compound & symmetry & method & result \\
\hline
LiAgPtF6 & #163 & r2SCAN meta-GGA & nearest-neighbour Pt–F distance 1.95 Å; nearest-neighbour Li–F distance 2.03 Å; nearest-neighbour Ag–F distance 2.41 Å \\
KIrTeO6 & #74 & r2SCAN meta-GGA & nearest-neighbour Ir–O distance 1.90 Å; nearest-neighbour Te–O distance 1.92 Å; nearest-neighbour K–O distance 3.00 Å \\
Pt2InBi & P-6m2 & r2SCAN meta-GGA & dNN(Pt–Pt) 2.70 Å; nearest-neighbour Pt–In distance 2.80 Å; nearest-neighbour Pt–Bi distance 2.83 Å \\
YIrGe2 & #71 & r2SCAN meta-GGA & nearest-neighbour Ir–Ge distance 2.45 Å; dNN(Ge–Ge) 2.47 Å; nearest-neighbour Y–Ge distance 2.94 Å; nearest-neighbour Y–Ir distance 3.17 Å \\
Nd2Fe2Si2C & #12 & r2SCAN meta-GGA & nearest-neighbour Fe–C distance 1.81 Å; nearest-neighbour Fe–Si distance 2.32 Å; nearest-neighbour Nd–C distance 2.67 Å \\
RbLiGaI3 & P21/m & r2SCAN+rVV10 & nearest-neighbour Li–I distance 2.70 Å; nearest-neighbour Ga–I distance 3.08 Å; nearest-neighbour Rb–I distance 3.62 Å \\
Y4NiPd & #15 & r2SCAN meta-GGA & nearest-neighbour Y–Ni distance 2.72 Å; nearest-neighbour Y–Pd distance 2.91 Å \\
barium gadolinium tantalum oxide (Ba2GdTaO6) & #12 & r2SCAN meta-GGA & nearest-neighbour Ta–O distance 2.00 Å; nearest-neighbour Gd–O distance 2.28 Å; nearest-neighbour Ba–O distance 2.75 Å \\
Hf3Ni8Ga & #160 & r2SCAN meta-GGA & dNN(Ni–Ni) 2.38 Å; nearest-neighbour Ni–Ga distance 2.67 Å; nearest-neighbour Hf–Ni distance 2.71 Å \\
C9H18N2O3S & #2 & r2SCAN+rVV10 & nearest-neighbour C–H distance 1.08 Å; nearest-neighbour C–N distance 1.33 Å; nearest-neighbour O–S distance 1.46 Å \\
Fe5RuIr6 & #71 & r2SCAN meta-GGA & nearest-neighbour Fe–Ir distance 2.60 Å; nearest-neighbour Ru–Ir distance 2.66 Å \\
CdZnO2 & #160 & r2SCAN meta-GGA & nearest-neighbour Zn–O distance 1.93 Å; nearest-neighbour Cd–O distance 2.16 Å \\
Bi2S2ICl & #25 & r2SCAN+rVV10 & nearest-neighbour Bi–Cl distance 2.78 Å; nearest-neighbour Bi–S distance 2.81 Å; nearest-neighbour Bi–I distance 3.07 Å \\
Hf6PdSn & Pm-3 & r2SCAN meta-GGA & dNN(Hf–Hf) 2.69 Å; nearest-neighbour Hf–Pd distance 3.06 Å; nearest-neighbour Hf–Sn distance 3.08 Å \\
Tl2HgHfCl6 & #146 & r2SCAN+rVV10 & nearest-neighbour Hf–Cl distance 2.45 Å; nearest-neighbour Tl–Cl distance 3.15 Å; nearest-neighbour Tl–Hg distance 3.46 Å \\
Au4SiBi & #63 & r2SCAN meta-GGA & nearest-neighbour Au–Si distance 2.44 Å; nearest-neighbour Au–Bi distance 2.98 Å \\
C7H7MgNO6 & #15 & r2SCAN+rVV10 & nearest-neighbour H–O distance 0.98 Å; nearest-neighbour H–C distance 1.08 Å; nearest-neighbour C–O distance 1.26 Å; nearest-neighbour N–C distance 1.34 Å; dNN(C–C) 1.39 Å; nearest-neighbour Mg–O distance 2.02 Å \\
Lu2MnTiO6 & #14 & r2SCAN+U & nearest-neighbour Ti–O distance 1.94 Å; nearest-neighbour Mn–O distance 2.12 Å; nearest-neighbour Lu–O distance 2.17 Å \\
BaSn2 & #227 & r2SCAN meta-GGA & dNN(Sn–Sn) 3.24 Å; nearest-neighbour Ba–Sn distance 3.80 Å \\
Sr2CdBiSb & #36 & r2SCAN+rVV10 & nearest-neighbour Cd–Bi distance 2.93 Å; nearest-neighbour Cd–Sb distance 2.96 Å; nearest-neighbour Sr–Bi distance 3.30 Å \\
Ru4RhPt & C2/m & r2SCAN meta-GGA & dNN(Ru–Ru) 2.62 Å; nearest-neighbour Ru–Rh distance 2.64 Å; nearest-neighbour Ru–Pt distance 2.67 Å \\
Y6NiRh5 & #65 & r2SCAN meta-GGA & nearest-neighbour Y–Ni distance 2.94 Å; nearest-neighbour Y–Rh distance 2.95 Å \\
K3LaBi2O6 & #164 & r2SCAN meta-GGA & nearest-neighbour Bi–O distance 2.04 Å; nearest-neighbour La–O distance 2.39 Å; nearest-neighbour K–O distance 2.85 Å \\
Hg3Nb2(SO4)F10 & #43 & r2SCAN+rVV10 & nearest-neighbour S–O distance 1.46 Å; nearest-neighbour Nb–F distance 1.87 Å; nearest-neighbour Hg–O distance 2.27 Å; dNN(Hg–Hg) 2.57 Å \\
La2GeTe & #166 & r2SCAN+rVV10 & nearest-neighbour La–Ge distance 3.08 Å; nearest-neighbour La–Te distance 3.31 Å \\
Y2ZnAl & #123 & r2SCAN meta-GGA & nearest-neighbour Y–Zn distance 3.08 Å; nearest-neighbour Y–Al distance 3.13 Å \\
LiY4S5 & I4/m & r2SCAN meta-GGA & nearest-neighbour Li–S distance 2.69 Å; nearest-neighbour Y–S distance 2.73 Å \\
ScNiAl & #189 & r2SCAN meta-GGA & nearest-neighbour Ni–Al distance 2.44 Å; nearest-neighbour Sc–Ni distance 2.71 Å \\
Be2GeCl6 & #15 & r2SCAN meta-GGA & nearest-neighbour Be–Cl distance 2.00 Å; nearest-neighbour Ge–Cl distance 2.42 Å \\
Ra2OI2 & Ibam & r2SCAN+rVV10 & nearest-neighbour Ra–O distance 2.59 Å; nearest-neighbour Ra–I distance 3.68 Å \\
Y5Sc3Sb8 & R-3m & r2SCAN+rVV10 & nearest-neighbour Sc–Sb distance 2.97 Å; nearest-neighbour Y–Sb distance 3.03 Å \\
Cr2Am(P2O7)2 & P-1 & r2SCAN+U & nearest-neighbour P–O distance 1.49 Å; nearest-neighbour Cr–O distance 1.95 Å; nearest-neighbour Am–O distance 2.67 Å \\